We ran r2SCAN on r2SCAN+rVV10 geometries on a Si atom (bonded to 2 C and 2 Cl) of intact adsorbed SiMe2Cl2 on Ir(111) with one fcc-bound O atom per four top-layer Ir atoms (2×2 periodicity) (adsorbed at an areal density of 0.98/nm²) (remark: at best metastable, as a reacted form is lower) and found that its ground-state Bader charge of Si is 2.79 e, its Si Bader charge (core-hole state, incl. hole charge) is 1.85 e and its Bader electrons gained by the adsorbate upon core-hole creation (overestimates the charge transfer) is 0.45.

We ran r2SCAN meta-GGA on a Ga atom (bonded to 5 O; 3.78 Å from the defect) at an O vacancy holding one H (charge -1; as H on metal; the missing O was bonded to 3 Ga; nearest metals Ga at 1.8 Å, Ga at 1.8 Å, Ga at 2.6 Å, Ga at 3.4 Å and Ga at 3.5 Å) in amorphous oxide of In and Ga in the atomic ratio 1:5 (remark: not checked against measurements; a learned potential made the glass; metals trap two of the electrons, and in HSE06 such forms are almost never as stable as charge +1; includes a lasting rearrangement of the glass; without the cell's charged background, about 0.2 eV higher per unit of positive charge; with the core hole its sign may differ) and found that its initial-state Ga 1s binding energy relative to the average for gallium in the defect-free film is 0.09 eV and its initial-state Ga 1s core-level binding energy shift relative to the same atom in the defect-free structure is 0.05 eV.

We ran PBE0-D3(BJ)/SMD//B3LYP-D4 with 12 explicit outer waters on the reaction [Ce(HSO4)(H2O)7]³⁺ ⇌ [Ce(SO4)(H2O)7]²⁺ + H⁺ in aqueous solution (ligand, in any protonation state: sulfate) (remark: the same calculation in ωB97M-V/SMD missed its lab check; the method's mean absolute error on like measurements is 2.2 log units) and found that its pK_a at 25 °C is -6.9.

When the reaction GaCl2* → GaCl* + Cl* (decomposition of an adsorbed fragment; the group's Cl moves to a surface In atom that is three or more bonds from its site, and its Ga atom bonds to a surface N atom that is two bonds from its site) at two bonded surface atoms (In-H and N-GaCl2) on otherwise uncovered (10-10) surface of InN (surface supercell of 1.61 nm²) is calculated with rev-vdW-DF2//r2SCAN+rVV10 (remark: r2SCAN+rVV10 missed its lab check on barriers; the surface rearranged as it relaxed), the energy barrier measured from the start of the path is 0.22 eV and the barrier for the reverse reaction is 0.20 eV.

We ran HSE06 hybrid DFT on lithium on the aluminum site (LiAl) in wurtzite aluminum nitride in P6_3mc (charge -1, spin 1/2, about C3v symmetry, nucleus: N with 4 Al at 1.89 to 1.91 Å, 2.88 Å from the atom with the most spin, mean of 3 alike) and found that its smallest-magnitude principal value of the ¹⁴N hyperfine tensor is 1.22 MHz, its intermediate-magnitude principal value of the ¹⁴N hyperfine tensor is 1.26 MHz, its principal ¹⁴N hyperfine coupling constant of largest magnitude is 8.40 MHz and its core spin-polarisation contribution to the ¹⁴N Fermi contact term is -2.20 MHz.

When an ordered monolayer of C6H6O (R-OH → RO* + H*, R = phenyl, H* on a surface anion) on clean h-La2O3(0001) surface (coverage 3.74 molecules nm⁻², 2 per surface cell) is calculated with rev-vdW-DF2 (remark: this kind of calculation missed its lab check; includes a rearrangement of the surface), the film thickness from the topmost atom of the uncoated substrate to the topmost atom of the monolayer, ignoring hydrogen is 4.6 Å.

When the band of the Hf-Si stretch of Si bonded to three Ge and Hf (mixed with the motion of the slab's own bonds; one mode per cell) at the reacting site after the step Si-H* + HfCl4 → Si-HfCl3* + HCl on H-terminated Si0.5Ge0.5(100)-(2×1) (one H per dimer atom) (simulation cell of 1.2 nm²) is calculated with DFT (PBEsol) (remark: one random arrangement of the alloy; the product may have lower forms), the ⟨d⟩ of the stretching bonds is 2.637 Å.

We ran rev-vdW-DF2 on the reaction TiCl4(g) + 12 SiH2I2(g) → TiSi2(s) + 6 SiI4(g) + 4 SiH3Cl(g) + 6 H2(g) (remark: this method missed its lab check, putting depositions too far uphill) and found that its reaction energy (electronic) is -0.27 eV, its Gibbs reaction energy at 200 °C, all gases at 1 bar each is -0.96 eV, its Gibbs reaction energy at 300 °C, all gases at 1 bar each is -1.08 eV and its Gibbs reaction energy at 400 °C, all gases at 1 bar each is -1.20 eV.

When the recoil ejection of HfF from the surface of hydroxylated monoclinic HfO2(-111), with 2.3 terminal OH and 2.3 bridging OH per nm², then modified (OH replaced by F: 3.1 per nm²) (kick along the outward normal to the group HfF as a whole with ligands that it shared with its neighbours, which has 6 Hf-O and 1 F-Hf bonds to the surface and whose Hf lies 2.66 Å below the highest atom, 1.31 nm² cell at 0 K, one trajectory after a recoil of 22.49 eV) is calculated with r2SCAN molecular dynamics (remark: may be off, as the trajectory didn't conserve energy well), the rise in potential energy 100.3 fs into the simulation is 11.61 eV, the rise in potential energy 121.3 fs into the simulation is 12.31 eV, the rise in potential energy 145.3 fs into the simulation is 13.50 eV, the rise in potential energy 173.8 fs into the simulation is 15.02 eV, the rise in potential energy 200.8 fs into the simulation is 15.67 eV and the rise in potential energy 229.3 fs into the simulation is 15.65 eV.

We ran HSE06 hybrid DFT on Ca on Zr's site in monoclinic ZrO2 in P21/c (charge -1, spin 1/2, about C1 symmetry) (remark: this charge is never the stable one) and found that its net unpaired spin on all calcium atoms combined is 0.00 electrons, its net unpaired spin on all oxygen atoms combined is 1.03 electrons and its net unpaired spin on all zirconium atoms combined is -0.03 electrons.

We ran DFT (PBEsol) on the band of the bend of OH bonded to two Al (mixed with the bend of OH bonded to two Al and Ru; the lower in wavenumber of 2 such; one mode per cell) at the reacting site after the step O-H* + Ru(EtCp)2 → O-Ru(EtCp)* + EtCpH on hydroxylated α-Al2O3(0001) (15.3 bridging OH/nm²) (simulation cell of 1.4 nm²) (remark: such values missed their lab check in r2SCAN+rVV10; the product may have lower forms; less sure, as it couples to atoms that were held) and found that its ω_harm is 621 1/cm.

When the gas-phase dissociation TiPh(OMe)3⁻ → Ti(OMe)3⁻ + Ph is calculated with ωB97M-V//ωB97X-D3(BJ) (remark: not checked against measurements), the D(0 K) is 3.50 eV.

We ran rev-vdW-DF2 on the reaction Co(iPr-amd)2* → Co(CH3CH(CH2)NC(CH3)NCH(CH3)CH3)(iPr-amd)* + H* on Co/Si-terminated CoSi(100) precovered with 20.5 Co per nm² (1.56 nm² cell, iPr-amd: N,N'-diisopropylacetamidinate) and found that its transition-state C–H bond length for the bond being broken is 1.58 Å, its magnitude of the imaginary frequency at the transition state in the rigid-slab approximation is 826 1/cm, its net QTAIM charge on the adsorbate in the transition state is -0.78 e and its ZPE correction to the forward barrier is -0.16 eV.

When solid Fe2(C4H8Se2)(CO)6 (C4H8Se2 has SMILES CC(C[Se-])C[Se-]) (molecular crystal, space group Pnma, 4 formula units per primitive cell) is calculated with rev-vdW-DF2 (remark: this method missed its lab check on differences between like compounds), the zero-point contribution to ΔH_sub is -2.7 kJ/mol.

When NH3 on MeCp-covered Rh(111) (MeCp coverage 1.9 nm⁻²) (A = 1.57 nm²) is calculated with rev-vdW-DF2 (remark: this method missed its lab check on clean surfaces), the E_ads (negative if bound) is -0.87 eV.

We ran r2SCAN+rVV10//rev-vdW-DF2 on CH3O adsorbed on Mo(110) precovered with 1.8 CH2CHCHCH2 per nm² (1.12 nm² cell) (remark: the same calculation in rev-vdW-DF2 missed its lab check on clean surfaces; the layer has a lower arrangement that the search missed) and found that its formation energy relative to CH4(g), H2O(g) and H2(g) is -0.39 eV and its change in adsorption energy relative to the clean surface (positive = weaker binding) is 0.18 eV.